Formula	System	Theory	Remark	E_seg(La) relative to mid-slab sites (negative if the segregated site is preferred) [eV per La]
isolated slab with 6 metal-atom layers built from bulk P21/c Hf₀.₅Zr₀.₅O₂ in the (111) orientation	Hf and Zr in alternate planes, bare, doped with 1 La for Hf and 1 interstitial H per 49 Å² cell, dopants in the outermost cation layer	LDA on r2SCAN+rVV10 geometries	the same calculation in r2SCAN+rVV10 missed its lab check	-2.530
unsupported 6-cation-layer (001) slab cleaved from ferroelectric o-ZrO₂ (Pca21)	polarization along the c axis, 1×2 cell, 2 added OH⁻ ions on the positive face and 2 added H⁺ ions on the negative face, 1 La_Zr with 1 H_i in the 53 Å² cell, dopants in the outer cation layer of the positive polar surface	one-shot HSE06 on r2SCAN+rVV10 orbitals and geometries	the same calculation in r2SCAN+rVV10 missed its lab check; includes a rearrangement of a face with the dopants in the middle	-1.599
self-supporting (101)-cut sheet of tetragonal anatase (I41/amd) TiO₂ made up of 6 layers of cations	2×1 cell, bare, 2 La and 1 V_O per 39 Å² cell with La substituted for Ti, dopants in the outermost cation layer	r2SCAN on r2SCAN+rVV10 geometries	the same calculation in r2SCAN+rVV10 missed its lab check	-0.121
isolated slab with 6 metal-atom layers built from bulk P21/c HfO₂ in the (001) orientation	La,F co-doped 2×1 cell, 1 La on Hf and 1 F on O per 53 Å² cell, bare, dopants in the second cation layer	r2SCAN on r2SCAN+rVV10 geometries	the same calculation in r2SCAN+rVV10 missed its lab check; includes a lasting rearrangement of the host	-0.564